Computed values

one-shot HSE06 on r2SCAN+rVV10 orbitals and geometries run on freestanding (110)-oriented film of TiO2 in the α-PbO2 structure (Pbcn, 5 cation layers thick), clean slab, indexed to a 4.5 × 5.5 × 4.9 Å bulk cell (remark: not checked against measurements; these methods wrongly put other TiO2 phases below rutile) finished: energy with the rutile-structured bulk (P42/mnm) taken as zero = 211.6 meV per cation, bulk energy of the corresponding polymorph with respect to rutile (P42/mnm) = -8.7 meV per cation